Computed values

When a single Bi adatom on Co(0001) is calculated with RPBE, the distance to the nearest Co atom (at the easiest hop's saddle) is 2.58 Å, the height above the clean surface's outermost atom (at the easiest hop's saddle) is 2.18 Å, the Bader charge (at the easiest hop's saddle) is 0.15 e and the magnitude of its Hirshfeld spin moment (at the easiest hop's saddle) is 0.14 μB.